DFT results

GGA-PBEsol run on Ga2In2MgBa (space group P-3m1) finished: enthalpy of formation = -0.33 eV atom⁻¹
LDA run on NiRh2Mg (space group I-4m2) (remark: doubtful: it includes the strain energy of another functional's geometry) finished: enthalpy of formation = -0.13 eV atom⁻¹
LDA run on FeMoTa2 (space group Fm-3m) (remark: doubtful: it includes the strain energy of another functional's geometry) finished: enthalpy of formation = -0.19 eV atom⁻¹
mBEEF run on V2CAs2 (space group R-3m) (remark: doubtful: it includes the strain energy of another functional's geometry) finished: enthalpy of formation = -0.42 eV atom⁻¹
BEEF-vdW run on PdNi3In6 (space group P3m1) (remark: doubtful: it includes the strain energy of another functional's geometry) finished: enthalpy of formation = -0.18 eV atom⁻¹
LDA run on Zn5SSe2Te2 (space group I-4m2) (remark: doubtful: it includes the strain energy of another functional's geometry) finished: enthalpy of formation = -0.44 eV atom⁻¹
SG4 run on MoTi4C4 (space group I4/m) (remark: doubtful: it includes the strain energy of another functional's geometry) finished: enthalpy of formation = -0.76 eV atom⁻¹
MS0 run on CuNiLaCa (space group Amm2) (remark: doubtful: it includes the strain energy of another functional's geometry) finished: enthalpy of formation = -0.14 eV atom⁻¹
r2SCAN+D3(BJ) run on Zr2HfS2Se4 (space group Cm) finished: enthalpy of formation = -1.67 eV atom⁻¹
SevenNet-l3i5 (machine-learned potential) run on TiZrAs2Te2 (space group Imm2) finished: enthalpy of formation = -0.81 eV atom⁻¹
MACE-MPA-0 (machine-learned potential) run on Al3Ga2Sb4P (space group Cm) finished: enthalpy of formation = -0.21 eV atom⁻¹
OFR2 run on Nb3TaTiC4 (space group Cm) (remark: doubtful: it includes the strain energy of another functional's geometry) finished: enthalpy of formation = -0.78 eV atom⁻¹
BLYP run on CuNi2Ru (space group R3m) (remark: doubtful: it includes the strain energy of another functional's geometry) finished: enthalpy of formation = 0.18 eV atom⁻¹
rVV10 run on CoFeTe4 (space group P2/m), 2D form, 1L finished: enthalpy of formation = 0.08 eV atom⁻¹
r²SCAN run on Al12NiCo3Ta8 (space group R-3m) finished: enthalpy of formation = -0.45 eV atom⁻¹
vdW-DF2 run on NbTaY2N4O2 (space group C2) finished: enthalpy of formation = -2.09 eV atom⁻¹
HSE06 run on AlScMg3SiO8 (space group Cm) finished: enthalpy of formation = -2.96 eV atom⁻¹
optB86b-vdW run on In6Au12Pd (space group R-3) (remark: doubtful: it includes the strain energy of another functional's geometry) finished: enthalpy of formation = -0.11 eV atom⁻¹
PET-OMat-S (machine-learned potential) run on PtNiSe4 (space group P1) (remark: doubtful: it includes the strain energy of another functional's geometry) finished: enthalpy of formation = -0.32 eV atom⁻¹
HSE06 run on Ag2Pt3 (space group P-3m1) (remark: doubtful: it includes the strain energy of another functional's geometry) finished: enthalpy of formation = -0.04 eV atom⁻¹
GGA-PBEsol run on In3Bi3Te2Se4 (space group P1) finished: enthalpy of formation = -0.28 eV atom⁻¹
rVV10 run on ZrBrCl (space group P21/m) finished: enthalpy of formation = -1.68 eV atom⁻¹
MACE-MPA-0 (machine-learned potential) run on SnSi (space group P21) finished: enthalpy of formation = 0.29 eV atom⁻¹
GGA-PBEsol run on CuZnAg8La10 (space group I4/mmm) finished: enthalpy of formation = -0.21 eV atom⁻¹